{"compound": "one Pt atom on free-standing monolayer 1H-MoS2 with two S vacancies, one in each face and as close as they can be, at 4% biaxial tension", "system": "at the transition state for passing through", "method": "r2SCAN+rVV10", "remark": "the spin state depends on the k-mesh", "Pt magnetic moment (Hirshfeld) [μ_B]": 0.19, "total magnetization [μ_B]": 0.0}